| Formula | Symmetry | System | Method | Remark | Result |
|---|---|---|---|---|---|
| Sb3NF6 | R3 | - | r²SCAN+rVV10 | - | energy of formation -1.93 eV/atom |
| Ni3Be2 | I4/mmm | - | DFT-r2SCAN | the magnetic order is undecided | net moment 0.14 μB/atom |
| tantalum aluminum carbide Ta3AlC | Cmcm | (010) slab | DFT-r2SCAN | - | work function 4.32 eV |
| erbium chloride ErCl2 | F-43m | (100) slab | r²SCAN+D4 | - | work function 2.45 eV |
| lanthanum lutetium oxide LaLuO3 | Ibca | - | DFT-HSE06 | - | energy of formation -3.56 eV/atom |
| ordered Cs0.5K0.5Se | Pmc2_1 | - | G0W0 from r²SCAN | - | calculated band gap by G0W0 3.13 eV |
| CuPuOS | P4/nmm | - | r²SCAN+rVV10 | the magnetic order is undecided | largest atomic moment 4.30 μB; magnetisation 0.94 T |
| ScAg3Hg2 | P-62m | (10-13) surface | DFT-r2SCAN | - | surface energy 0.97 J/m2 |
| NaSbO2 | Ccc2 | - | DFT-r2SCAN | - | energy of formation -1.57 eV/atom |
| Ni2Pt9CuZn3Al | P4/mmm | (101) slab | DFT-r2SCAN | - | surface energy 1.59 J/m2 |
| (NH4)6Tl3Mg8RuF27 | R-3 | (01-12) slab | DFT-r2SCAN | may be polar | surface energy 0.83 J/m2 |
| Si24O48(O2) | R3m | - | DFT-r2SCAN | the magnetic order is undecided | net moment 0.01 μB/atom |
| lanthanum lutetium selenide LaLuSe3 | Pnma | (100) slab | r²SCAN+rVV10 | - | surface energy 0.85 J/m2 |
| Ti3TaOs5Ge | P21/m | (110) surface | DFT-r2SCAN | - | surface energy 2.79 J/m2 |
| 4H polytype of InAs | - | - | the study of doping limits (r²SCAN+rVV10, against HSE06's band edges) | - | p-type doping limit above the valence-band top -0.59 eV; n-type doping limit below the conduction-band bottom -1.19 eV |
| nickel tin fluoride NiSnF6 | R-3 | - | DFT-r2SCAN | - | energy of formation -2.55 eV/atom |